Calculated properties

When La3Mg in Pm-3m is calculated with DFT (PBE), the density is 5.43 g/cm³, the cohesive energy is 3.58 eV/atom and the states at Fermi level is 1.36 per eV per atom.
When MoGeSi in P4/nmm is calculated with DFT (r2SCAN), the density is 7.66 g/cm³, the cohesive energy is 5.00 eV/atom and the states at Fermi level is 0.079 per eV per atom.